- SiO<sub>2</sub> on Si<sub>0.75</sub>Ge<sub>0.25</sub>(001) strained to the silicon lattice, Si dangling bond (backed by two Si and one Ge, a centre of the Pb family) with As in place of the Si near the interface, 0.9 Å into the Si0.75Ge0.25 from interface 1: DFT (r2SCAN) (remark: one site in one model; shallow levels aren't counted) stable charge across the gap of Si0.75Ge0.25 0.00 e
- Sn on Si's site near the interface of pseudomorphic Si0.75Ge0.25 on Si(001), 2.0 Å into the Si from interface 1, at a site bonded to 4 Si: DFT (r2SCAN) (remark: one site in one model; shallow levels aren't counted) stable charge across the gap of Si0.75Ge0.25 0.00 e
- O interstitial near the interface between HfO<sub>2</sub>/SiO<sub>2</sub> and Si<sub>0.75</sub>Ge<sub>0.25</sub>(001) strained to Si, 6.6 Å into the Si0.75Ge0.25 from interface 4, the lower (001) face of Si0.75Ge0.25 against SiO2, bonded to 2 Si at charge 0: HISS (remark: one site in one model; shallow levels aren't counted) stable charge across the gap of Si0.75Ge0.25 0.00 e